r2SCAN+rVV10//rev-vdW-DF2 predicts that the reaction CNH2* → NH2* + C* on Al-terminated θ-CuAl2(001) (remark: the same calculation in rev-vdW-DF2 missed its lab check) has an activation barrier from the adsorbed reactant of 0.88 eV.
rev-vdW-DF2 gives NH2NH(ads) → NH2(ads) + NH(ads) on Ir(211) (remark: this method missed its lab check) an activation barrier from the adsorbed reactant of 0.67 eV.
RPBE//rev-vdW-DF2 gives the TaN(10-11) surface reaction Ta(NH2)I2* → Ta(NH2)I* + I* (ε phase, N-terminated slab) an activation barrier from the adsorbed reactant of 0.13 eV.
optB88-vdW//rev-vdW-DF2 predicts that C6* chain scission to CCCC* and C2* over Al-terminated Al3Ta(110) (chain-C6: a chain of bare carbon atoms) (remark: the same calculation in rev-vdW-DF2 missed its lab check) has an activation barrier from the adsorbed reactant of 0.93 eV.
optB88-vdW//rev-vdW-DF2 predicts that the reaction SiN* → N* + Si* on Ru/Si-terminated CsCl-type RuSi(110) (remark: the same calculation in rev-vdW-DF2 missed its lab check; the saddle has no imaginary mode on a rigid slab) has an activation barrier from the adsorbed reactant of 1.20 eV.
r2SCAN+rVV10//rev-vdW-DF2 gives dissociation of adsorbed SiClCH2CHCH2 into SiCH2CHCH2* and Cl* on Si-terminated CoSi2(111) (remark: the same calculation in rev-vdW-DF2 missed its lab check; the saddle has no imaginary mode on a rigid slab) an activation barrier from the adsorbed reactant of 1.11 eV.
optB88-vdW//rev-vdW-DF2 gives the reaction SiH3N(C(CH3)(NCH(CH3)2))(CH(CH3)2)* → SiH2N(C(CH3)(NCH(CH3)2))(CH(CH3)2)* + H* on Ni/Si-terminated NiSi(111) (remark: the same calculation in rev-vdW-DF2 missed its lab check) an activation barrier from the adsorbed reactant of 0.33 eV and an energy of the transition state relative to the gas-phase reactant of -1.17 eV.
optB88-vdW//rev-vdW-DF2 gives Al–ligand bond scission in adsorbed Al(CH3CH(CH2)CH3)3Cl yielding surface-bound Al(CH3CH(CH2)CH3)2Cl and CH3CH(CH2)CH3 fragments on Al/Sc-terminated Al3Sc(111) (remark: the same calculation in rev-vdW-DF2 missed its lab check) an activation barrier from the adsorbed reactant of 0.85 eV.
rev-vdW-DF2 predicts that the surface step cyclo[CH(SiH2)CHCHCHCH]* → (Cp)* + SiH2* on the Si-terminated C54-TiSi2(111) surface (remark: this method missed its lab check) has an activation barrier from the adsorbed reactant of 0.35 eV.
optB88-vdW//rev-vdW-DF2 gives dissociation of adsorbed SiHF2 into SiHF* and F* on Si-terminated TaSi2(10-12) (remark: the same calculation in rev-vdW-DF2 missed its lab check; the surface itself rearranges) an activation barrier from the adsorbed reactant of 0.23 eV.
optB88-vdW//rev-vdW-DF2 gives the reaction Mo((CH3)3CN)2(N(CH3)2)2* → Mo((CH3)3CN)(N(CH3)2)2* + (CH3)3CN* on Si-terminated hexagonal MoSi2(10-11) (remark: the same calculation in rev-vdW-DF2 missed its lab check; the saddle has no imaginary mode on a rigid slab) an activation barrier from the adsorbed reactant of 0.67 eV and an energy of the transition state relative to the gas-phase reactant of -1.74 eV.
rev-vdW-DF2 predicts that CH3CH(CH3)OH* → CH3CH(CH3)O* + H* on Ni(111) (remark: this method missed its lab check) has an activation barrier from the adsorbed reactant of 0.85 eV and an energy of the transition state relative to the gas-phase reactant of 0.13 eV.
RPBE//rev-vdW-DF2 predicts that the reaction CH3N(CH2)CH3* → CH3N(CH)CH3* + H* on Ni-terminated δ-Ni2Si(100) (axes b < a < c) has an activation barrier from the adsorbed reactant of 0.94 eV.
r2SCAN+rVV10//rev-vdW-DF2 predicts that NHN* → NH* + N* on W(110) (remark: the same calculation in rev-vdW-DF2 missed its lab check) has an activation barrier from the adsorbed reactant of 0.20 eV.
r2SCAN+rVV10//rev-vdW-DF2 gives the reaction CH3CC* → CH3C* + C* on Si-terminated Mo3Si(110) (remark: the same calculation in rev-vdW-DF2 missed its lab check) an activation barrier from the adsorbed reactant of 1.68 eV.
r2SCAN+rVV10//rev-vdW-DF2 gives dissociation of adsorbed CH3C(CH)O into CH3C(C)O* and H* on Al-terminated RuAl(100) (remark: the same calculation in rev-vdW-DF2 missed its lab check; a much lower path may exist) an activation barrier from the adsorbed reactant of 1.35 eV.
optB88-vdW//rev-vdW-DF2 predicts that the step Ti(CH3C(CH3)O)* → Ti* + CH3C(CH3)O* on the N/Ti-terminated TiN(100) surface (remark: the same calculation in rev-vdW-DF2 missed its lab check) has an activation barrier from the adsorbed reactant of 1.77 eV.
r2SCAN+rVV10//rev-vdW-DF2 gives AlHF* dissociation to AlF* + H* on the NiAl(110) surface exposing both Al and Ni (remark: the same calculation in rev-vdW-DF2 missed its lab check) an activation barrier from the adsorbed reactant of 0.06 eV.
RPBE//rev-vdW-DF2 gives Al(Me-amd)(CH3)2* → Al(CH3)2* + Me-amd* on Al/Rh-terminated RhAl(110) (Me-amd: N,N'-dimethylacetamidinate) (remark: only an estimate, as no saddle converged; the reactant is unbound in this method, so this means little) an activation barrier from the adsorbed reactant of 0.22 eV.
rev-vdW-DF2 predicts that the reaction C6H6* → CHCHCHCHCHCH* on Rh(111) (remark: this method missed its lab check) has an activation barrier from the adsorbed reactant of 1.46 eV and an energy of the transition state relative to the gas-phase reactant of -0.93 eV.
RPBE//rev-vdW-DF2 predicts that the reaction CH3OH* → CH3O* + H* on Pt(111) has an activation barrier from the adsorbed reactant of 0.94 eV and an energy of the transition state relative to the gas-phase reactant of 0.99 eV.
rev-vdW-DF2 predicts that the reaction cyclo[CH2CHCHCH2CHCHCHCH]* → cyclo[CH2CHCHCHCHCHCHCH]* + H* on Cu(111) (remark: this method missed its lab check) has an activation barrier from the adsorbed reactant of 0.74 eV and an energy of the transition state relative to the gas-phase reactant of -0.07 eV.
r2SCAN+rVV10//rev-vdW-DF2 predicts that the reaction CH3CH(C)OH* → CH3CHC* + OH* on Co(0001) (remark: the same calculation in rev-vdW-DF2 missed its lab check) has an activation barrier from the adsorbed reactant of 0.56 eV.
rev-vdW-DF2 predicts that MoO2* → MoO* + O* on Mo(111) (remark: this method missed its lab check) has an activation barrier from the adsorbed reactant of 1.13 eV.
optB88-vdW//rev-vdW-DF2 gives Ir(C2H5)F5* dissociation to Ir(C2H4)F5* + H* on the IrAl(110) surface exposing both Al and Ir (remark: the same calculation in rev-vdW-DF2 missed its lab check; the path may rise further; only an estimate, as no saddle converged; further bonds break past the saddle) an activation barrier from the adsorbed reactant of 0.16 eV.
rev-vdW-DF2 predicts that SiF2(CH3)2(ads) → SiF2CH3(ads) + CH3(ads) on Ru(0001) (remark: this method missed its lab check) has an activation barrier from the adsorbed reactant of 0.79 eV and an energy of the transition state relative to the gas-phase reactant of 0.39 eV.
RPBE//rev-vdW-DF2 gives the reaction SiO* → O* + Si* on Si-terminated IrSi(011) (axes b < a < c) an activation barrier from the adsorbed reactant of 1.70 eV and an energy of the transition state relative to the gas-phase reactant of -0.96 eV.
rev-vdW-DF2 gives the reaction SiF2CH3* → SiFCH3* + F* on Si-terminated NbSi2(10-12) (remark: this method missed its lab check) an activation barrier from the adsorbed reactant of 0.39 eV.
rev-vdW-DF2 gives the decomposition of adsorbed Mo(H2O)(NH2) to adsorbed Mo(NH2) and H2O over the Mo/N-terminated (001) surface of β-Mo2N (remark: this method missed its lab check; the saddle is mainly another motion than the bond's breaking) an activation barrier from the adsorbed reactant of 0.68 eV.
RPBE//rev-vdW-DF2 gives the dissociation of adsorbed Hf(N(CH3)2)4 into adsorbed Hf(N(CH3)2)3 and N(CH3)2 on Hf/N-terminated HfN(100) (remark: the program warned about an electronic state) an activation barrier from the adsorbed reactant of 0.60 eV and an energy of the transition state relative to the gas-phase reactant of 0.48 eV.
r2SCAN+rVV10//rev-vdW-DF2 gives cyclo[C(CH2CH3)(SiH3)CHCHCHCH]* -> cyclo[C(CH2CH3)(SiH2)CHCHCHCH]* + H* on Si-terminated NiSi2(111) (remark: the same calculation in rev-vdW-DF2 missed its lab check) an activation barrier from the adsorbed reactant of 1.12 eV and an energy of the transition state relative to the gas-phase reactant of 0.14 eV.
RPBE//rev-vdW-DF2 gives the step c-[CCHCHCHCHCH](ad) → c-[CCCHCHCHCH](ad) + H(ad) on the Si-terminated (112) facet of tetragonal-phase WSi2 an activation barrier from the adsorbed reactant of 1.95 eV.